r2SCAN+rVV10 predicts that the etch step (*As)2(*AsF)InF → the surface without it + InF(g) (InF leaving; once the site has reacted with 1 F2) on clean InAs(110) slab (cell area 1.57 nm²) (remark: it's only for a move to another site; its electronic state is in doubt; the saddle may be that of another motion) has a zero-point correction to the activation barrier of -0.02 eV.
r²SCAN gives an O atom (bonded to 1 In, 1 Ga and 2 Zn; 2.50 Å from the defect) at interstitial H (charge -1; as H on metal; nearest metals Ga at 1.7 Å, Zn at 2.2 Å, In at 2.2 Å, Zn at 2.8 Å and In at 3.1 Å) in non-crystalline In–Ga–Zn oxide with [In]:[Ga]:[Zn] = 1:1:2 (remark: such values missed their lab check; a learned potential made the glass; usually not the lowest form at this charge) a quadrupole coupling C_Q of ¹⁷O of 2.17 MHz and a field-gradient asymmetry η of 0.61.
r2SCAN+rVV10 predicts that an interstitial Ru atom in rock-salt PbSe in No. 225 (remark: the spin is unsure; a lower state may be missing) has a unpaired electrons (charge 0) of 2 and a local moment on the Ru atom (charge 0, in its PAW sphere) of 1.35 μB.
r²SCAN gives an O atom (neighbours In at 2.09 Å (which has 4 O), In at 2.12 Å (5 O), Zn at 2.17 Å (4 O), In at 2.18 Å (5 O); 2.32 Å from the defect) at an O vacancy (charge +2; the missing O was bonded to 2 In, 1 Ga and 1 Zn; nearest metals Ga at 2.1 Å, Zn at 2.4 Å, In at 2.4 Å, In at 2.7 Å and Ga at 3.0 Å) in amorphous In-Ga-Zn oxide (In:Ga:Zn = 2:1:2) (remark: not checked against measurements; a learned potential made the glass; includes a lasting rearrangement of the glass; without the cell's charged background, about 0.2 eV higher per unit of positive charge; with the core hole its sign may differ) an initial-state O 1s binding-energy shift (relative to its element's mean in the defect-free film) of 0.61 eV and an initial-state O 1s binding-energy shift (relative to the same atom without the defect) of 0.50 eV.
rev-vdW-DF2//r2SCAN+rVV10 gives the reaction Al-O-H* + Zr(NMe2)4 → Al-O-Zr(NMe2)3* + HNMe2 (next cycle's ligand exchange; following O-H* + AlMe3 → O-AlMe2* + CH4 and then O-AlMe2* + H2O → O-AlMe(OH)* + CH4 and then O-AlMe(OH)* + H2O → O-Al(OH)2* + CH4; the grafted Al is bonded to one O and one OH of the surface) on α-cristobalite SiO2(101) at a hydroxyl coverage of 4.9 nm⁻² (one OH per silanol Si) (simulation cell of area 1.63 nm²) (remark: not checked against measurements; includes a rearrangement of the surface; the starting surface has a lower form) an adsorption energy before reaction (negative if bound) of -2.06 eV.
rev-vdW-DF2 predicts that N2H4* decomposition to 2 NH2* on the acetylacetonate-covered Ir(211) surface (1.6 ligands/nm²) (1.82 nm² cell, acac: acetylacetonate) (remark: this method missed its lab check on clean surfaces' barriers; the layer has a lower arrangement that the search missed; the layer rearranges into a higher form than its reference, and a lower one may exist; the search may have missed a lower arrangement of the layer; the clean surface's cell may differ in width) has an energy of the transition state less that on the clean surface, both relative to the gas of 0.07 eV.
PBEsol gives Au at the coincidence-site interface formed by Ru(0001) and low (α) quartz SiO2(0001) with O termination (solute coverage 1 atom per 0.82 nm², 13:4 coincidence cell, 13.9° rotation, SiO2 strained -0.9% and -0.9%) (remark: not checked against measurements; an idealized interface, with no sites tried inside the SiO2) a segregation energy from a substitutional site in bulk Ru (negative if bound) (most stable site) of -1.05 eV.
HSE06 predicts that Ti substituting for Al in rhombohedral LaAlO3 in No. 167 (remark: less sure for a partly filled d or f shell; r2SCAN misplaces the host's 4f levels; a charge may not be stable; the host's gap may be too narrow; this method missed its lab check) has a transition level above valence band (0/-1) of 5.42 eV and a transition level below conduction band (0/-1) of 0.06 eV.
ωB97M-V/SMD//B3LYP-D4 predicts that the Si(CF3)(OH)2-OSiH3 cluster (modelling a low-k film or a silane monolayer) undergoing H3O⁺-assisted hydrolysis of its Si-O bond in water (3 additional explicit water molecules, 1 M etchant, associative mechanism) (remark: this method missed its lab check; probably too high, as the hydronium must stay beside the bond) has an electronic energy of the reactant complex relative to the separated reactants of -42.0 kJ/mol, an electronic energy of the first transition state relative to the separated reactants (Si-O forms) of -19.6 kJ/mol, an electronic energy of the first intermediate relative to the separated reactants (adduct) of -26.0 kJ/mol, an electronic energy of the second transition state relative to the separated reactants (H transfer) of 5.8 kJ/mol, an electronic energy of the second intermediate relative to the separated reactants (adduct) of 1.0 kJ/mol and an electronic energy of the third transition state relative to the separated reactants (Si-O breaks and H transfer) of 15.9 kJ/mol.
r2SCAN+rVV10//rev-vdW-DF2 predicts that the reaction SiH3CH3* → CH3* + SiH3* on Ni/Si-terminated NiSi(111) precovered with 1.9 acac per nm² (1.54 nm² cell, acac: acetylacetonate) (remark: not checked against measurements) has a reaction energy (each species adsorbed separately) of -1.10 eV.
ωB97M-V/SMD//B3LYP-D4 gives the wet chemical oxidation of the Si-Sn bond in SiGeSn (cluster model SiF3-SnH3) by aqueous H2O2 (extra explicit H2O: 3, etchant: 1 mol/L, reaction type: multistep oxidation) (remark: this method missed its lab check; a lower path may exist) a gas-phase electronic part of the Gibbs energy barrier at 25 °C of 69.8 kJ/mol, a continuum solvation part of the Gibbs energy barrier at 25 °C of -65.7 kJ/mol, a zero-point part of the Gibbs energy barrier at 25 °C of 1.6 kJ/mol and a thermal enthalpy part of the Gibbs energy barrier at 25 °C of -4.4 kJ/mol.
HSE06 predicts that Y substituting for Hf next to N substituting for O in Hf1 O4 Si1 in No. 141 (charge 0, spin 1, about Cs symmetry, nucleus: O with 1 Si at 1.62 Å, 1 Hf at 2.18 Å and 1 Y at 2.25 Å, 2.67 Å from the atom with the most spin) has a principal ¹⁷O hyperfine value (smallest in size) of -2.82 MHz, a principal ¹⁷O hyperfine value (middle in size) of -3.37 MHz, a principal ¹⁷O hyperfine value (largest in size) of -7.76 MHz and a core-polarization part of the isotropic ¹⁷O hyperfine coupling of 1.20 MHz.
ωB97M-V/C-PCM//B3LYP-D4 gives the aqueous-phase attack of the H2PO4⁻ ion that cleaves the Si–N bond of Si(NH2)F2-NHSiH3 (a cluster representing silicon nitride) (3 additional explicit water molecules, 1 M etchant, associative mechanism) (remark: this method missed its lab check; the change with temperature is unreliable; probably overstates the barrier, as another protonated group would leave first; ωB97M-V's Si-N barriers are far below those from measured etch rates) a log10 of the Eyring rate per bond in s⁻¹ (80 °C, 1 mol/L of etchant) of 6.2 and a log10 of the Eyring rate per bond in s⁻¹ (160 °C, 1 mol/L of etchant) of 6.3.
r²SCAN gives missing oxygen atom in amorphous In-Al oxide with an In-to-Al atomic ratio of 2:1 (mean across sites) (remark: a learned potential made the glass; not checked against measurements) a lowest single-hop barrier (charge +2, the vacancy moves) of 0.57 eV.
r²SCAN gives an interstitial Ir atom in N1 Ta1 in No. 189 a Bader charge of Ir of -1.52 e, a magnetic moment of Ir of 0 μB, a relaxation volume of 23.1 Å³, a shortest Ir-Ta distance of 2.25 Å and a shortest Ir-N distance of 2.29 Å.
r2SCAN ΔSCF gives an O atom (neighbours Zn at 2.12 Å (which has 4 O), In at 2.12 Å (6 O), In at 2.19 Å (6 O), In at 2.30 Å (6 O)) in a-In-Zn-O (cation ratio In:Zn = 2:1) (non-defective cell, melt-quench realization 6) (remark: not checked against measurements; a learned potential made the glass) a core-level O 1s binding-energy shift (relative to its element's mean in the defect-free film) of -0.26 eV.
r²SCAN gives an In atom (bonded to 5 O; to 6 O without the defect; 1.91 Å from the defect) at an O vacancy with one H 3.1 Å away (charge -1; as H on metal; the missing O was bonded to 4 In; the metals nearest to the vacant site are In at 1.7 Å, In at 1.9 Å, In at 2.2 Å, In at 3.1 Å and In at 3.7 Å) in non-crystalline In–Ga–Zn oxide with [In]:[Ga]:[Zn] = 10:1:1 (remark: such values missed their lab check, which had only other elements; a learned potential made the glass; it may ionize in a larger cell; metals trap two of the electrons, and in HSE06 such forms are almost never as stable as charge +1) a quadrupole coupling C_Q of ¹¹⁵In of -247 MHz and a field-gradient asymmetry η of 0.57.
harmonic transition-state theory on r2SCAN+rVV10//rev-vdW-DF2 predicts that Hf–ligand bond scission in Hf(N(CH3)2)3* giving Hf(N(CH3)2)2* + N(CH3)2* on the Hf/N termination of HfN(100) (remark: the same calculation in rev-vdW-DF2 missed its lab check on barriers) has a log10 of the forward rate constant in s⁻¹ (200 °C) of 1.7, a log10 of the forward rate constant in s⁻¹ (300 °C) of 3.7, a log10 of the forward rate constant in s⁻¹ (400 °C) of 5.2 and a log10 of the backward rate constant in s⁻¹ (300 °C, per site at unit coverages) of 3.2.
TASK predicts that substitutional carbon (C_O) with additional hydrogen near the a-Al2O3/a-InGa3Zn2O8 heterointerface (1.0 Å from interface 1 on the amorphous InGa3Zn2O8 side) (remark: one site in one model; a metastable level in HSE06; the glass itself may hold the carrier; the passivant doesn't stay bonded at the defect; a nearby site is lower; a lower state of another sort isn't counted; includes a wider rearrangement of the stack; an unsure charge correction; its depth differs with its charge; the same calculation in HSE06 missed its lab check) has a transition level above valence band of amorphous InGa3Zn2O8 (+5/+4) of 2.37 eV.
RPBE//r2SCAN+rVV10 predicts that the removal of one surface atom as Nb(g) on clean Nb(110) surface after uptake of 13.0 S atoms/nm² (cell area 0.92 nm²) (remark: not checked against measurements; a rebuilt layer, which a real surface needn't reach; an upper bound) has a removal energy (at the easiest site found, with any ligands taken from the surface) of 7.20 eV.
HSE06 predicts that Y on Hf's site next to a vacancy of O in monoclinic HfO2 in P21/c (in its lowest form at each charge) (remark: not checked against measurements) has a relaxation volume (charge 0) of 4.1 Å³.
HSE06 on r2SCAN geometries gives an O atom (bonded to 2 Ga and 1 Zn at 1.81 to 1.96 Å) in non-crystalline In–Ga–Zn oxide with [In]:[Ga]:[Zn] = 1:4:1 (non-defective cell, melt-quench realization 3) (remark: such values missed their lab check; a learned potential made the glass) a quadrupole coupling C_Q of ¹⁷O of 5.17 MHz.
PBEsol on HSE06 geometries gives a Se substitutional in cubic diamond (C) (charge -1, spin 1/2, about Cs symmetry, nucleus: C with 4 C at 1.52 to 1.56 Å, 2.56 Å from the atom with the most spin) (remark: this charge is never the stable one; probably depends on the cell's size) an isotropic ¹³C hyperfine coupling a of 34.4 MHz, an axial ¹³C hyperfine coupling b (A∥ = a + 2b) of 0.44 MHz and a net spin on the atom (in its Voronoi cell) of 0.013 electrons.
r²SCAN predicts that a Ga atom (bonded to 5 O at 1.84 to 2.08 Å) in a-In-Ga-O (cation ratio In:Ga = 2:1) (non-defective cell, melt-quench realization 6) (remark: such values missed their lab check; a learned potential made the glass) has a quadrupole coupling C_Q of ⁷¹Ga of 10.2 MHz and a field-gradient asymmetry η of 0.77.
PBEsol ΔSCF on r2SCAN+rVV10 geometries predicts that a C atom (bonded to H, 2 C and Mo; C-C 1.39 to 1.42 Å, C-Mo 2.40 Å; one of 5 alike) of intact adsorbed Mo(C6H6)2 on clean Ru(0001) (surface coverage 0.99 nm⁻²) (remark: its lab check passed, but had no case like this; partly dissociated, with a bond stretched by over 18%; at best metastable, as a reacted form is lower; a charge-transfer final state, so the main line may lie higher) has a core-level C 1s binding energy (from the Fermi level, calibrated to one measured line) of 284.90 eV.
HSE06 gives a near-interface N–H complex (N on the Si site) in Si3N4/Si(001) (4.3 Å on the silicon side of interface no. 1) (remark: one site in one model; a metastable level; this method missed its lab check) a transition level above valence band of Si (+2/+1) of 0.48 eV.
r2SCAN molecular dynamics gives one impact of a neutral 25 eV Ar atom on bare m-ZrO2(-111) surface (incident at 90° to the surface plane, undeflected path 0.79 Å from O and 1.61 Å from Zr, respectively 1.2 and 1.2 Å beneath the highest host atom, depth positive below that atom, target temperature 0 K) (remark: one trajectory, not a mean) a kinetic energy of the slab (at 34.8 fs) of 8.46 eV, a kinetic energy of the slab (at 51.6 fs) of 9.29 eV, a kinetic energy of the slab (at 115.3 fs) of 7.66 eV, a kinetic energy of the slab (at 152.6 fs) of 9.55 eV, a kinetic energy of the slab (at 188.5 fs) of 9.87 eV and a kinetic energy of the slab (at 225.1 fs) of 9.93 eV.
ωB97M-V//r2SCAN+rVV10 gives the reaction Hf(en)* + 4 F* → Hf vacancy + HfF4(en)(g) (en = ethylenediamine) at a top Hf atom (originally bonded to 6 F) on (100)-oriented HfF4 surface (cell area 1.52 nm²) (remark: not checked against measurements) a desorption energy of the etch product of 4.64 eV.
HSE06 gives the complex of Cl with a Si dangling bond (three Si neighbors) in the vicinity of the Si(001)/HfSiO4 interface (0.7 Å into the silicon from its upper (001) interface with HfSiO4 (interface 1)) (remark: one site in one model; the site was built around H, so may be tight; a lower structure may be missing; not checked against measurements) a binding energy (positive if bound) relative to a free Cl atom (charge 0 before and after) of 3.36 eV, a binding energy (positive if bound) relative to a free Cl atom (Fermi level at the VBM of Si) of 3.25 eV, a binding energy (positive if bound) relative to a free Cl atom (Fermi level at mid-gap of Si) of 3.36 eV and a binding energy (positive if bound) relative to a free Cl atom (Fermi level at the CBM of Si) of 3.16 eV.
HSE06 on r2SCAN geometries predicts that an O atom (bonded to 3 In and 1 Ga at 1.94 to 2.26 Å) in a-In-Ga-O (cation ratio In:Ga = 3:1) (non-defective cell, melt-quench realization 8) (remark: such values missed their lab check; a learned potential made the glass) has a quadrupole coupling C_Q of ¹⁷O of 1.93 MHz.
ωB97X-D3(BJ) gives the pre-reactive complex for the protonolysis reaction Ti(OH)2F2 + H2O → Ti(OH)3F + HF in the gas phase (spin-zero state) a H-F distance (bond that the reaction forms) of 2.42 Å and a H-F Mayer bond order (bond that the reaction forms) of 0.00.
ωB97M-V/SMD//B3LYP-D4 gives the aqueous cleavage of the Si-O bond of SiF3-OSn(OH)3 (a cluster model of a silicate of Sn) by F⁻ (3 further explicit waters, etchant at 1 mol/L, associative path) (remark: this method missed its lab check; includes the metal's uptake of water; the metal may hold too few waters; forms with a further bridge, which can be much lower, were left out) a Gibbs energy of the reactant complex relative to the separated reactants (25 °C) of -46.7 kJ/mol, a Gibbs energy of the first transition state relative to the separated reactants (Si-F forms, 25 °C) of -37.9 kJ/mol, a Gibbs energy of the first intermediate relative to the separated reactants (adduct, 25 °C) of -59.6 kJ/mol, a Gibbs energy of the second transition state relative to the separated reactants (2 H transfers, 25 °C) of -30.9 kJ/mol, a Gibbs energy of the second intermediate relative to the separated reactants (adduct, 25 °C) of -54.3 kJ/mol and a Gibbs energy of the third transition state relative to the separated reactants (Si-O forms, 25 °C) of -39.8 kJ/mol.